Simulation summary

* the gas-phase dissociative ionization e⁻ + TiCl2(NMe2) → TiCl(NMe2)⁺ + Cl + 2 e⁻: CCSD(T)//ωB97X-D3(BJ) (remark: not checked against measurements) thermochemical threshold energy at 0 K 11.69 eV